Simulation summary

Q: What does r²SCAN+rVV10 give for the reaction B(C2H5)3(g) + NH2* → NH(B(C2H5)2)* + C2H6(g) (exchange with a surface group; the two bonds swap partners) at a surface Ga atom on otherwise hydrogen-covered GaN(0001) surface (H coverage of 3/4 monolayer, adjacent Ga-H group, surface supercell of 1.05 nm²) (remark: the surface rearranged as it relaxed)?
A: The d(B-N) of the new bond, product is 1.42 Å.